First-principles data

PBEsol predicts that the point defect Mg_Cu in T′-La2CuO4 (space group I4/mmm) (1 out of 5) has a lattice constant a of 3.981 angstrom, a c-axis lattice parameter of 12.44 angstrom, an average nearest-neighbor distance at the 4-coordinate dopant site of 2.035 angstrom and a ΔV/V (per-atom volumes) of 0.544 %.
PBEsol gives the neutral point defect V_Co (14-fold site) in trigonal PtCoGe (space group P3m1) (36-site supercell) (remark: doubtful) an electronic DOS in a window of about ±0.4 eV centered on the Fermi energy of 0.713 states/eV per atom.
PBEsol+SOC gives the point defect Ce_Pu in orthorhombic Na3PuO4 (space group Fmmm) (1 out of 4) (remark: doubtful: the moment doesn't fit the electron count, so bands are partly filled on this k-mesh) a net spin magnetization integrated over the cell of 6.793 μB, a maximum local spin moment of 2.595 μB and a largest magnitude of the atomic orbital moment μ_L of 1.848 μB.
HSE06 predicts that a (100)-oriented tetragonal BaCuGa3 surface (space group I4mm) (film thickness 6.6 Å) has a theoretical energy gap of 0.00 eV.
PBEsol gives the neutral point defect V_F (7-fold site) in hexagonal Pb7F12Cl2 (space group P-6) (42-site supercell) a net spin magnetization integrated over the cell of 1 μB and a maximum local spin moment of 0.100 μB.
r2SCAN gives BaSrPdAl (space group R3m) a lattice constant a of 4.436 angstrom, a c-axis lattice parameter of 26.00 angstrom, a density of 4.028 g cm⁻³, an average nearest-neighbor distance of 2.978 angstrom and a shortest interatomic distance of 2.561 angstrom.
BLYP gives the point defect Ta_Mo in A15 Mo3Ge (1 out of 24) (remark: doubtful: it includes the strain energy of another functional's geometry) a substitution energy E_sub of -0.29 eV.
r2SCAN gives orthorhombic Sc2AlP3 (space group C222) (remark: doubtful) an effective mass of electrons of 2.36 m_e.
PBEsol gives a (110)-oriented tetragonal V5CoPt4 surface (space group P4/mmm) (film thickness 5.6 Å) a vacuum work function of 4.80 eV.
r2SCAN predicts that the neutral point defect V_Ni (site 1 of 5) in tetragonal MnFeNi14 (space group P4/mmm) (supercell size: 32 atoms, reference: pure elements) (remark: doubtful: it includes the strain energy of another functional's geometry) has a formation enthalpy of 1.40 eV.
r2SCAN gives the (010) surface of La6GeSe5 (space group C2/m) (19.3 Å film) a vacuum work function of 2.31 eV.
r2SCAN+D3(BJ) gives monoclinic Ba5As2 (space group C2/c) an E_form of -0.91 eV per atom.